Simulation summary

Calculations on the (131) face of YCoSi2 (space group Cmcm, #63) with RPBE yield a RPBE-calculated hydrogen adsorption energy ΔE_H* of -0.28 eV, a RPBE-calculated nitrogen adsorption energy ΔE_N* of -0.78 eV and a RPBE adsorption energy of H relative to that of N of 0.50 eV. With r2SCAN meta-GGA, we obtain for the (101) face of FeB-type YCu a WF of 2.72 eV. Calculations on SrZnSb2 (space group P4/nmm, #129) with r2SCAN+rVV10 yield a D_calc of 5.98 g/cm³, an energy relative to competing phases of 5 meV/atom, a cohesion energy of 2.97 eV per atom and an electronic DOS g(E_F) of 0.12 per eV per atom. With HSE06 hybrid DFT, we obtain for Rb5TeCl3 (space group P4/nmm, #129) a computed minimum vertical gap between the valence and conduction bands of 3.01 eV. With r2SCAN+rVV10, we obtain for Ir4Cd2B3 (space group Amm2, #38) a formation energy of -0.21 eV per atom. With r2SCAN+rVV10, we obtain for the (100) face of Tl3SbTeS2 (space group P2_12_12_1, #19) an ionization potential (semilocal DFT) of 4.58 eV and an electron affinity χ from a semilocal functional of 3.43 eV. With r2SCAN meta-GGA, we obtain for CaFe2Si2 (space group I4/mmm) a D_calc of 4.37 g/cm³, an energy relative to competing phases of 27 meV/atom, a cohesion energy of 4.50 eV per atom and an electronic DOS g(E_F) of 0.37 per eV per atom. Calculations on the (100) surface of Zr3In (space group Pm-3m) with DFT (PBE) yield a surface formation energy of 1.59 J/m2. With r2SCAN+rVV10, we obtain for CeSbNSe2 (space group P4/nmm, #129) a formation energy of -1.11 eV per atom. With r2SCAN+rVV10, we obtain for TiNiBi (space group F-43m) a net spin moment of 0.00 μB per atom. Calculations on the H interstitial in boron monoarsenide (BAs) (space group R3m, #160) with the study of a defect (r2SCAN, against HSE06's band edges) yield a defect formation energy at mid-gap under the most favorable growth conditions of 2.65 eV. Calculations on the (111) face of CsCl-type ScRu with DFT (PBE) yield a surface formation energy of 1.97 J/m2. Calculations on GaSb–AlSb alloy (14% AlSb) doped with Zn to 10^19.8 cm⁻³, grown at 700 °C, anion share 0.9 and a hydrogen partial pressure of 10^−1 bar, with a post-growth anneal at 400 °C with our DFT code (r2SCAN) (remark: in holes, at the solubility limit) yield a log₁₀(doping limit/cm⁻³) of 20.79. With HSE06 trap levels in a Markov noise model with charge-sheet steps, we obtain for four-coordinate F next to Y in the HfO2 layer of a HfO2 (3.2 nm)/SiO2 (1.4 nm) stack a log10(RTN/µV) of 2.30. Calculations on the (0001) surface of osmium at 1000 Pa and 50 °C with VASP (RPBE) yield a minimum exchange energy with the second layer of 0.00 eV, an activation energy for O + H of 1.48 eV, an activation energy for OH + H of 0.95 eV and a log10 of the time to clean the surface in seconds of 8.99. With r2SCAN meta-GGA, we obtain for CsLi2H3 (space group Cmcm) a D_calc of 2.26 g/cm³, an energy relative to competing phases of 37 meV/atom and a cohesion energy of 2.17 eV per atom. Calculations on the (130) face of LaCoSn2 (space group Cmcm, #63) (spin-paired calculation) with r2SCAN+rVV10 (remark: perhaps lowered by a distortion) yield a surface formation energy of 1.33 J/m2. With the study of doping limits (r2SCAN+rVV10, against HSE06's band edges), we obtain for KHgSbS3 (space group C2/c, #15) a p-type doping limit relative to the valence band maximum of 0.77 eV, an upper limit of the Fermi level under n-type doping, measured down from the CBM of 0.69 eV and a larger of the n-type and p-type doping limits of 0.77 eV. Calculations on the (10-10) surface of SrBe3O4 (space group P-62c) with r2SCAN+rVV10 yield a surface formation energy of 1.45 J/m2. Calculations on CaNd2SnC (space group P4/mmm, #123) with r2SCAN meta-GGA yield a D_calc of 5.87 g/cm³, an energy relative to competing phases of 19 meV/atom and an electronic DOS g(E_F) of 0.13 per eV per atom. Calculations on YPt2Si2 (space group P4/nmm, #129) with r2SCAN meta-GGA yield a volume of 17.1 Å3/atom. Calculations on silicon containing 10^20.5 boron atoms per cm³ and grown at 1200 °C with VASP (PBEsol) yield a common logarithm of the number of holes per cubic centimeter of 20.50, an acceptor ionization energy of 0.0263 eV and a chemical potential excess over saturation of 0.124 eV. Calculations on Ba2ZnF6 (space group Cmce, #64) with DFT (PBEsol) yield a net spin moment of 0.00 μB per atom. With r2SCAN meta-GGA, we obtain for dilithium nickel tetrafluoride (Li2NiF4) (space group Cmmm, #65) a D_calc of 3.49 g/cm³, an energy relative to competing phases of 52 meV/atom and a cohesion energy of 4.34 eV per atom. Experimentally, Li2NiF4 (inverse spinel, Fd-3m) has a density of 3.44 g/cm³.